Simulation summary

[DFT (PBEsol)] Cu₆Ir₃Pt in P-6m2, #187, +2.4% biaxial strain in the (0001) plane: strain perpendicular to the (0001) plane = -1.908 %
[rev-vdW-DF2] Ge₂Bi₂Te₅ in R3m, #160, +2% biaxial strain in the (0001) plane: strain perpendicular to the (0001) plane = -1.718 %
[DFT (PBEsol)] IrAl₅ in R-3c, #167, -1.6% biaxial strain in the (0001) plane: strain perpendicular to the (0001) plane = 1.667 %
[DFT (PBE)] Cd₂SSe in P3m1, #156, -3.6% biaxial strain in the (0001) plane: strain perpendicular to the (0001) plane = 3.079 %
[DFT (PBEsol)] CaZn₂P₂ in P-3m1, #164, +2% biaxial strain in the (0001) plane: strain perpendicular to the (0001) plane = -1.128 %
[rev-vdW-DF2] MoCrS2Se2 in P3m1, -1.2% biaxial strain in the (0001) plane: strain perpendicular to the (0001) plane = 1.027 %
[DFT (r2SCAN)] SiO2 in P6422, -2.4% biaxial strain in the (0001) plane: strain perpendicular to the (0001) plane = 2.782 %
[DFT (PBEsol)] MgMn6Sn6 in P6/mmm, +1% biaxial strain in the (0001) plane: strain perpendicular to the (0001) plane = -0.493 %
[DFT (PBEsol)] hexagonal InGaO3 in P63/mmc, +2% biaxial strain in the (0001) plane: strain perpendicular to the (0001) plane = -1.961 %
[rev-vdW-DF2] chromium diselenide (CrSe₂) in P-3m1, #164, -0.75% biaxial strain in the (0001) plane: strain perpendicular to the (0001) plane = 0.752 %
[DFT (PBEsol)] NaInS₂ in R-3m, #166, +1% biaxial strain in the (0001) plane: strain perpendicular to the (0001) plane = -0.696 %
[DFT (PBEsol)] Rh₃Co₇ in P3m1, #156, +2% biaxial strain in the (0001) plane: strain perpendicular to the (0001) plane = -1.235 %